compound, space group, theory, ΘD (elastic) [K], lab value
SrSiP2, #122, DFT-PBEsol, 340.7, -
ordered Ba3Sn0.5Ge0.5O, #225, AM05, 228.8, -
ordered In0.25Ga0.75P0.5Sb0.5, #38, SevenNet-0 (machine-learned potential), 206.6, -
Ir2In2B, #71, DFT-HSE06, 311.5, -
YScIn2N4, #160, DFT-PBEsol, 559.9, -
SrAl2O4, #11, DFT-PBEsol, 648.8, -
Ba2AgCuSb2, P-6m2, DFT-HSE06, 230.0, -
TiIrCoAl, #216, DFT-PBEsol, 431.4, -
ordered Hf0.5Zr0.5CoAs, #115, PBEsol+U, 413.7, -
LaAuO3, #40, revPBE0, 330.2, -
Sc2AlN3, #10, DFT-PBEsol, 940.3, -
ordered LiI0.5Br0.5, #122, DFT-PBEsol, 142.6, -
Mn8B3C, P422, PET-OMat-S (machine-learned potential), 613.9, -
Si3Ni2, #139, DFT-PBEsol, 476.4, -
MgZn2S2Se, I-4m2, DFT-PBEsol, 312.5, -
GaP, #36, DFT-PBEsol, 431.7, "GaP (sphalerite, F-43m): Debye temperature = 446 K"
TiVNb2O8, Immm, SevenNet-0 (machine-learned potential), 504.7, -
AgAlSSe, #24, DFT-PBEsol, 199.8, -
TaIrAl, #74, DFT-PBEsol, 374.2, -
Ge3C, #160, GFN1-xTB (tight binding), 301.7, -
Zn2SeTe, P3m1, DFT-PBEsol, 241.2, -
WNi2, #191, DFT-PBEsol, 412.9, -
Na2CdSTe, #156, rVV10, 206.5, -
ordered Mg0.5Cd0.25Zn0.25Te, #121, DFT-HSE06, 191.9, -
HfAlC2, #123, DFT-PBEsol, 541.4, -
Y2SiS, #166, DFT-HSE06, 381.9, -
In5As3S2O, #25, SevenNet-l3i5 (machine-learned potential), 183.2, -
chalcopyrite LiGaSe2, -, HISS, 260.3, -
Sc2Se2O6ClF, #6, SevenNet-l3i5 (machine-learned potential), 308.1, -
RbIF6, #166, DFT-PBEsol, 157.3, -
AgPt5, C2/m, DFT-PBEsol, 259.1, -
SrCa2Te3, P-3m1, DFT-PBEsol, 235.2, -